Calculated properties

DFT-r2SCAN predicts that an O atom (bonded to 3 In; 2.59 Å from the defect) at an O vacancy (charge +2; the missing O was bonded to 4 In; nearest metals In at 2.2 Å, In at 2.2 Å, In at 2.4 Å, In at 2.4 Å and In at 3.0 Å) in a-InZnO (In:Zn = 5:1) (remark: not checked against measurements; a learned potential made the glass; without the cell's charged background, about 0.2 eV higher per unit of positive charge; with the core hole its sign may differ) has an O 1s binding energy shift in the initial-state approximation, relative to the O mean in the pristine film of -0.41 eV and a ΔEB(O 1s, initial state) with respect to the same site in the defect-free cell of 0.38 eV. DFT-r2SCAN gives the (Ga(Mg)–N(O)) defect complex in B1 MgO (most stable configuration of each charge state) (remark: not checked against measurements) a P_min (q = 0), lowest principal value of the elastic dipole tensor Pij (P > 0 for expansion) of 0.6 eV, an intermediate principal elastic dipole component, charge 0 (sign convention: positive = expansive) of 2.6 eV and a largest eigenvalue of the defect force-dipole tensor at charge 0 (positive when the defect expands the lattice) of 2.6 eV. DFT-r2SCAN predicts that an O atom (bonded to 3 In and 1 Zn; 2.59 Å from the defect) at an O vacancy holding two H (charge 0; as two H on metals; the missing O was bonded to 1 In and 2 Zn; nearest metals Zn at 2.0 Å, In at 2.0 Å, Zn at 2.3 Å, In at 3.2 Å and Ga at 3.5 Å) in amorphous In-Ga-Zn oxide (In:Ga:Zn = 3:1:2) (remark: such values missed their lab check; a learned potential made the glass) has a NQCC C_Q for ¹⁷O of 2.01 MHz and an asymmetry parameter of the nuclear quadrupole interaction of 0.89. B2GP-PLYP-D3(BJ)//ωB97X-D3(BJ) gives gaseous LaCp2Br (name: bromobis(cyclopentadienyl)lanthanum) (remark: not checked against measurements) an IP_vert of 8.54 eV, an adiabatic ionization energy (AIE) of 8.09 eV, a vertical electron affinity of 0.60 eV, an electron affinity (adiabatic) of 0.72 eV and an anion vertical detachment energy of 0.73 eV. RPBE on r2SCAN geometries predicts that interstitial Nb in amorphous Cu50Zr50 (relaxation started from the biggest holes in the network, averaged over sites) (remark: the same calculation in r2SCAN missed its lab check; a learned potential made the glass; other atoms move most in some hops; single hops understate the barrier to diffusion) has a minimum single-hop barrier of 0.69 eV. G0W0@ωB97X-D3(BJ)//ωB97X-D3(BJ) gives gaseous Ti(NH2)(NMe2) (name: amido(dimethylamido)titanium) (remark: not checked against measurements; a structure keeps a stray imaginary mode) a binding energy of the occupied level numbered 7 from the HOMO, degenerate sets counted once of 13.2 eV, a binding energy of the occupied level numbered 8 from the HOMO, degenerate sets counted once of 13.8 eV, a binding energy of the occupied level numbered 9 from the HOMO, degenerate sets counted once of 15.1 eV, a binding energy of the occupied level numbered 10 from the HOMO, degenerate sets counted once of 15.2 eV, a binding energy of the occupied level numbered 11 from the HOMO, degenerate sets counted once of 15.4 eV and a binding energy of the occupied level numbered 12 from the HOMO, degenerate sets counted once of 15.7 eV. binary-encounter-Bethe (BEB) theory on G0W0 levels//ωB97X-D3(BJ) predicts that gaseous BCl2(OiPr) (name: dichloro(isopropoxy)borane) (remark: not checked against measurements) has a Maxwellian electron-impact ionization rate coefficient at Te = 2 eV of 2.3e-16 m³/s, a Maxwellian electron-impact ionization rate coefficient at Te = 3 eV of 2.5e-15 m³/s, a Maxwellian electron-impact ionization rate coefficient at Te = 5 eV of 2e-14 m³/s and a Maxwellian electron-impact ionization rate coefficient at Te = 10 eV of 1.2e-13 m³/s. rev-vdW-DF2 predicts that Al(CH3)3 on Rh(211) with 5.6 preadsorbed Cl atoms per nm² (cell cross-section 1.07 nm^2) (remark: this method missed its lab check on clean surfaces; a bond is so stretched that an adsorbate may be little more than its pieces; an adsorbed state may be short-lived; it may split as it lands) has an E_ads (negative if bound) of -1.79 eV and a weakening of adsorption relative to the clean surface (positive if weaker) of 0.55 eV. G0W0@ωB97X-D3(BJ)//ωB97X-D3(BJ) predicts that gaseous Rh(CO)2 (name: dicarbonylrhodium) (remark: not checked against measurements) has a binding energy of the occupied level numbered 1 from the HOMO, degenerate sets counted once of 8.0 eV, a binding energy of the occupied level numbered 2 from the HOMO, degenerate sets counted once of 8.4 eV, a binding energy of the occupied level numbered 3 from the HOMO, degenerate sets counted once of 9.0 eV, a binding energy of the occupied level numbered 4 from the HOMO, degenerate sets counted once of 9.3 eV, a binding energy of the occupied level numbered 5 from the HOMO, degenerate sets counted once of 9.8 eV and a binding energy of the occupied level numbered 6 from the HOMO, degenerate sets counted once of 10.1 eV. r2SCAN ΔSCF on r2SCAN+rVV10 geometries predicts that a surface Si atom (bonded to O and 2 Si, and to C of the adsorbate; 1.4 Å below the adsorbate-free surface's top heavy atom) beside reacted C2H2 (inserted into a surface Si-Si bond) on (2×1)-reconstructed Si(100) surface with one Si–OH and one Si–H per dimer, all Si–OH on the same side of the row (areal coverage of 0.85 per square nanometer) (remark: the surface is metastable, as it has a lower form; other products may be lower) has a binding energy Eb of the silicon 2p3/2 level with respect to the vacuum level of the surface without adsorbates (calibrated to one measured line) of 104.71 eV, a Si 2p3/2 core-level shift with respect to the substrate line of 1.14 eV, an initial-state part of BE(Si 2p3/2) − BE(substrate Si 2p3/2) of 0.51 eV and a relaxation contribution to the Si 2p3/2 chemical shift with respect to the substrate peak of 0.63 eV. r2SCAN molecular dynamics predicts that the recoil ejection of Cl from the surface of initially clean Al(110) surface with Cl at a coverage of 1.1 × 10¹⁴ cm⁻² (momentum imparted along the outward normal to the topmost atom, Cl, held to the surface by 1 Cl-Al bond, 0.90 nm² surface cell at 0 K) (remark: this method missed its lab check on differences between elements' cohesive energies; the fragment may still share charge with the slab where its flight was stopped) has a recoil ejection threshold of 4.84 eV and a threshold recoil energy divided by the unrelaxed removal energy of 1.26. DFT-r2SCAN gives interstitial Rh in TiN in Fm-3m a QTAIM atomic charge q(Rh) of 0.04 e, a Rh magnetic moment of 0 Bohr magnetons, an Ω_rel of 24.8 Å^3, a closest Rh-N contact of 2.00 Å and a closest Rh-Ti contact of 2.08 Å. DFT-PBEsol gives the band of the O-H stretch of hydrogen-bonded OH bonded to Si (one mode per cell) at the reacting site before the step Hf-O-H* + Zr(NMe2)4 → Hf-O-Zr(NMe2)3* + HNMe2 (earlier: HfCl4 binds at O-H and loses Cl as HCl, then H2O replaces the grafted group's Cl with OH, releasing HCl (three times)) on hydroxylated (101) face of α-cristobalite SiO2 with 4.9 OH nm⁻² present as single silanols (supercell cross-section 1.6 nm²) an avg. bond length (stretching bonds) of 1.002 Å. TASK gives V_O near the Al2O3/InP(001) interface (In-terminated InP) (1.1 Å into the amorphous Al2O3 from interface 1, the upper cation-terminated (001) face of InP against Al2O3, at a site bonded to 2 Al + 1 In) (remark: one site in one model; shallow levels aren't counted; a lower structure may be missing) an energetically favoured charge state with EF at the top of the InP valence band of 2 e and a stable charge state at the CBM of InP of 0.00 e. DFT-PBEsol gives Co in P63/mmc (in uniaxial strain normal to (10-10), lateral lattice held) (remark: past the first instability in PBEsol) a ΔV/V0 at 33% tensile strain of 33.0 % and a ΔV/V0 at 36% tensile strain of 36.0 %. rev-vdW-DF2 predicts that a parallel bilayer of GaSe-type AlS on GaS in AbbA BccB stacking (stacking sequence read from the bottom up, capital letters denote anions, lattice-matched by strain) (remark: not checked against measurements) has an interlayer distance between facing atomic planes of 3.156 Å, a change in electrostatic potential from the bottom vacuum to the top vacuum of 24.3 mV, an in-plane rigid-layer mode frequency of 18.2 cm⁻¹ and a wavenumber of the rigid-layer breathing mode of 35.6 cm⁻¹. PBEsol on r2SCAN geometries gives Cu on W's site in amorphous W50Si20N30 (mean over sites) (remark: not checked against measurements; a learned potential made the glass; some hops differ from the host atom's; only 2 sites gave a value; sites were chosen for an easy hop of the host's atom) a defect-pair binding energy with a neighbouring V_W (positive: attractive, negative: repulsive) of 0.10 eV. r2SCAN+rVV10 gives the reaction Zn (adatom) + In (top layer) → Zn (top layer) + In (adatom) (incorporation of an adatom) on clean InP(110) (1.47 nm² cell) an average bond length between the Zn adatom and the host atoms of 2.54 Å and a mean zinc–host bond length with zinc in the outermost layer of 2.32 Å. HISS gives an N dangling bond bonded to two Si, close to the interface of Si3N4 on (001) Si (1.6 Å into the amorphous Si3N4 from interface 1, total charge -1, reaction: N-H + H in a bond of the channel → bare N + H2) (remark: one path at one site in one model; the bonds that change differ from those named; not checked against measurements) a barrier for the forward reaction of 2.50 eV, a reverse barrier of 0.66 eV and an energy difference between final and initial states, E_f − Ei of 1.84 eV. HSE06 at r2SCAN's lattice predicts that the (Al(Y)–N(O)) defect complex in bixbyite Y2O3 (q = +3, point group C1) has an average distance between the defect N atom and 2 neighboring O atoms of 1.467 Å and an average distance between the defect Al atom and 3 neighboring O atoms of 1.775 Å. ωB97M-V/C-PCM//B3LYP-D4 gives the reaction in which water breaks the Si-H bond of aqueous SiH2(OH)-H (pure water, 3 explicit water molecules added, via the associative pathway) (remark: this method missed its lab check) a Gibbs energy of activation at 25 °C taken as the largest increase from the reactants or any preceding minimum of 110.3 kJ mol⁻¹ and a decadic logarithm of the Eyring–Polanyi rate per bond in s⁻¹ at 25 °C in neat water of -6.5. CCSD(T)//ωB97X-D3(BJ) predicts that the gas-phase oxidative addition Pt(CH2CHCH2)2 + HBr → PtH(CH2CHCH2)2Br (remark: the same calculation in ωB97M-V missed its lab check on transition metals' reaction enthalpies; the path may end in a higher isomer of the product) has an enthalpy change from reactants to products at 298 K of -15.7 kJ mol⁻¹. DD-r2SCAN gives Co on Al's site in alpha-Al2O3 in R-3c (net spin 1 μB at charge +1 and 0 μB at charge 0) (remark: a lower electronic state was found; such values missed their lab check) a structural relaxation energy of the q = +1 state from the atomic positions of the q = 0 state of 0.91 eV, a mean number of phonons emitted (Huang–Rhys factor) on relaxing in charge state +1 from the charge 0 geometry of 10, a ħΩ (charge +1, +1/0 configuration coordinate) of 82 meV, a structural relaxation energy of the q = 0 state from the atomic positions of the q = +1 state of 0.96 eV, a mean number of phonons emitted (Huang–Rhys factor) on relaxing in charge state 0 from the charge +1 geometry of 10 and a ħΩ (charge 0, +1/0 configuration coordinate) of 85 meV. HSE06-D3(BJ)//r2SCAN+rVV10 predicts that the etch step (*N)2(*NH)Si(OH) + H2O(g) + H2O(g) → (*N)(*NH)Si(OH)2 + *NH + H2O(g) (H2O breaking the Si-N back bond (to *N), with a second H2O as the proton's relay) on (0001)-oriented β-Si3N4 covered by NH2 and NH species at respective areal densities of 6.0 and 6.0 per nm² (supercell cross-section 1.50 nm²) (remark: not checked against measurements) has a ΔE_ads of the co-adsorbed reactant pair (negative if favorable) of -1.02 eV, a ΔE (separated reactants → separated products) of 1.00 eV, a net energy change from separated reactants to separated products at the best site located of 0.20 eV and an adsorbed product complex energy with respect to the isolated reactants of 0.69 eV. ωB97M-V/SMD//B3LYP-D4 predicts that the first saddle point along the Si–Ge bond-breaking path for Si(GeH3)2(OH)-GeH3 (SiGe cluster model) + HF + H3O⁺ in water (3 further explicit waters, etchant at 1 mol/L, its parts already together, associative path; at this point: Si-F forms and H transfer) has a Si–Ge(leaving group) Wiberg bond index of 0.97, an IAO-derived charge of the silicon center of 0.54 e, an IAO charge on the leaving Ge of 0.27 e and a Wiberg bond order of the Si–F bond being formed of 0.16. RPBE on r2SCAN+rVV10 geometries predicts that a zero-bias junction of w-Al0.67Sc0.33N(0001) with Ti-terminated TiN(111) on both sides (8 cation planes thick, ordered alloy with zigzag chains of the rarer cation, rock-salt TiN strained to fit the film, single domain, with In in place of all the outermost cations at its top interface, polarized away from the top interface) (remark: the same calculation in HSE06 missed its lab check; the electrode is strained by up to 5.6%; an interface reacted) has an electron SBH at the interface on the tail side of the polarization vector of 1.69 eV, a conduction-band offset from the electrode Fermi level (P toward the interface) of 1.48 eV, a p-type Schottky barrier with polarisation pointing away from the interface of 1.16 eV and a hole barrier Φh at the interface with positive bound polarization charge of 1.37 eV. HSE06 on r2SCAN geometries predicts that an O atom (bonded to 2 Ga and 1 Zn; to 3 Ga without the defect; 3.20 Å from the defect) at an O vacancy with one H 3.9 Å away (charge -1; as H on metal; the missing O was bonded to 1 In, 2 Ga and 1 Zn; the metals nearest to the vacant site are Zn at 1.5 Å, Ga at 1.8 Å, Ga at 2.1 Å, Zn at 2.6 Å and In at 3.6 Å) in non-crystalline In–Ga–Zn oxide with [In]:[Ga]:[Zn] = 2:3:1 (remark: such values missed their lab check; a learned potential made the glass; metals trap two of the electrons, and in HSE06 such forms are almost never as stable as charge +1; the sign means little, as η is near 1) has a NQCC C_Q for ¹⁷O of 4.69 MHz. ωB97X-D3(BJ) gives the gas-phase oxidative addition RhCp(CO) + PH3 → RhH(PH2)Cp(CO) an interatomic distance of the former P–H bond in the product of 2.54 Å, a P–H Mayer bond order in the product (broken bond) of 0.06, a new Rh–P bond length in the product of 2.33 Å, a Mayer bond order of the new Rh-P bond in the product of 0.96, a new Rh–H bond length in the product of 1.55 Å and a Mayer bond order of the new Rh-H bond in the product of 0.84. DFT-HSE06 predicts that interstitial Cu in C in Fd-3m (charge -2, 1 unpaired electron) (remark: from a small supercell, whose images affect the defect strongly) has a smallest eigenvalue of the on-site force-constant matrix of Cu of 11.7 eV/Å², an on-site force constant of Cu along the intermediate principal axis of 34.8 eV/Å² and a largest eigenvalue of the on-site force-constant matrix of Cu of 52.2 eV/Å². spin-polarized r2SCAN+rVV10 on geometries relaxed without spin predicts that a shorted capacitor of tetragonal (P4mm) PbZr0.5Ti0.5O3 (001) between Cr(001) electrodes (16 cation planes thick, ending in (Zr,Ti)O2 below and PbO above, ordered alloy, bcc Cr strained to fit the film, abrupt single-domain model) (remark: not checked against measurements; an energy is sensitive to spin) has an areal energy difference ΔE/A (polarised up minus polarised down) of 0.47 J m-2. rev-vdW-DF2//r2SCAN+rVV10 predicts that the etch step (*Si)2GeCl2 → the surface without it + GeCl2(g) (GeCl2 leaving; once the site has reacted with 1 HCl) on Cl-covered Si0.5Ge0.5(100) surface (2×1, 1 Cl on each dimer atom) (at the Ge that starts bonded to Cl at 2.17, Cl at 2.19, Si at 2.41 and Si at 2.43 Å, whose 2.43 Å bond breaks, whose 2.41 Å bond breaks, 1.22 nm² cell) (remark: r2SCAN+rVV10 missed its lab check on desorption; includes the strain of a crowded layer; one random arrangement of the alloy) has a ΔE_rxn (to separated products) of 1.56 eV and an energy required to desorb the volatile reaction product of 0.53 eV. DFT-PBEsol predicts that the band of the antisymmetric Si-N stretch of NH bonded to two Si (mixed with the Si-N stretch of NH2 bonded to Si; 3 modes per cell) on amorphous Si2N2O with 1.7 NH2/nm², 3.4 OH/nm² and 3.4 NH/nm² (supercell cross-section 1.2 nm²) (remark: not checked against measurements; one small patch, and a learned potential made the glass) has an IIR per cell (E ⊥ surface) of 54 km/mol.